compound, space group, case, theory, result, experimental value
LiBaP, P63/mmc, -, "HSE06 with spin-orbit coupling where it matters, at 300 K", density-of-states mass of the electrons in HSE06 1.27 mₑ, -
chalcopyrite MgSiN2, -, temperature: 300, HSE, lattice thermal conductivity in its best direction at 300 K by the Boltzmann equation in HSE06 65.75 W/(m K); mean lattice thermal conductivity with one isotope of each element at 300 K by the Boltzmann equation in HSE06 67.39 W/(m K); share of the heat-carrying phonons' scattering that is by four-phonon collisions at 300 K by the Boltzmann equation in HSE06 2.0 %; free path beyond which half of the heat is carried at 300 K by the Boltzmann equation in HSE06 123.7 nm; lattice thermal conductivity along a at 300 K by the Boltzmann equation in HSE06 65.75 W/(m K); lattice thermal conductivity along b at 300 K by the Boltzmann equation in HSE06 65.75 W/(m K), MgSiN2 (Pna21): thermal conductivity 21.9 W/(m K) (ceramic)
Tl2SrSb4Si4O20, P-31m, -, r2SCAN+rVV10, density 4.96 g/cm³; energy above competing phases 29 meV/atom; cohesive energy 5.28 eV/atom, -
Rb3KBa2Cu2, P3m1, -, r²SCAN, volume 58.4 Å³ per atom, -
HgSnF6, R-3, -, r²SCAN, volume 15.2 Å³ per atom, -
osarsite (OsAsS), P21/c, -, r2SCAN+rVV10, volume 16.3 Å³ per atom, -
ScNb4MoB12(10-16), P6/mmm, -, r²SCAN, work function 4.36 eV, -
LaScGe, P4/nmm, -, r²SCAN, largest atomic moment 0.51 μB; magnetisation 0.26 T; size of the spin polarisation at Fermi level 13 %; lead of parallel spins over the best other order 27 meV per magnetic atom, -